With HSE06 on r2SCAN geometries, we obtain for an O atom (bonded to 2 In and 1 Ga at 1.89 to 2.22 Å) in amorphous InGaZnO4 of low density (5.24 g/cm³) (defect-free, quenched sample 1) (remark: such values missed their lab check; a learned potential made the glass) a ¹⁷O quadrupole coupling C_Q (eQV_zz/h) of 5.53 MHz.